First-principles data

| compound | space group | theory | remark | cell volume per atom [Å³ per atom] |
|---|---|---|---|---|
| PtSe₄Zr | P3̄m1 | GFN1-xTB (tight binding) | doubtful: it relaxed to a cell whose proportions differ from the given one's by over 8% | 21.1 |